DFT results

Task: estimate the PBEsol result for RuIn3 (P42/mnm) (-2.4% biaxial strain in the (110) plane) (remark: without LO-TO splitting).
Answer: maximum zone-center phonon frequency (no LO-TO splitting) 274 cm^-1

Task: estimate the r2SCAN result for ordered Ge0.75Sn0.25 (No. 12) (remark: without LO-TO splitting).
Answer: maximum zone-center phonon frequency (no LO-TO splitting) 276 cm^-1

Q: What does r2SCAN+D3(BJ) give for Si4S7O (No. 1)?
A: The atomic volume is 21 Å3/atom.

Task: estimate the PBEsol result for CaMg5As4 (P-3m1) (-1.5% biaxial strain in the (10-10) plane).
Answer: E_strained − E_unstrained 3.082 meV atom⁻¹ and average in-plane stress (tensile positive) -1.533 GPa

Task: estimate the MACE-MPA-0 (machine-learned potential) result for GaNbO4 (Cmcm) (remark: without LO-TO splitting).
Answer: maximum zone-center phonon frequency (no LO-TO splitting) 849 cm^-1

Q: What does MACE-MPA-0 (machine-learned potential) give for copper mercury scandium telluride (CuHg2ScTe4) (No. 8)?
A: The formation energy is -0.4 eV atom⁻¹.

Q: What does HSE06 give for ordered Ba0.25Ca0.75Se (No. 123) (pressurized to 2 GPa)?
A: The atomic volume is 28 Å3/atom.

Q: What does HSE06 give for lead tin sulfide (PbSn4S5) (No. 12) (cell parameters taken from PbSn4Se5)?
A: The computed direct gap Eg,dir is 0.371 eV.

Q: What does r2SCAN+rVV10 give for AlBN2 (No. 8) (under biaxial strain of -0.5% in the (100) plane)?
A: The unit-cell parameter a is 5.639 Å, the lattice parameter b is 2.697 Å, the length of lattice vector c is 4.789 Å, the density ρ is 3.078 g/cm3, the average nearest-neighbour interatomic distance is 1.581 Å and the min. B–1NN distance is 1.494 Å.

Task: estimate the HSEsol result for intermetallic TaV2Ru (No. 216).
Answer: electronic DOS in a window of about ±0.2 eV centered on the Fermi energy 0.549 states/eV per atom and mean carrier speed at the Fermi energy 5.038 10⁵ m/s

Q: What does r2SCAN give for sodium calcium hafnium telluride (Na2CaHfTe4) (No. 10) (pressurized to 8 GPa)?
A: The computed direct gap Eg,dir is 0.185 eV.

Q: What does HSE06 give for Cu2GeS3 (No. 36)?
A: The average electron effective mass is 0.20 m_e.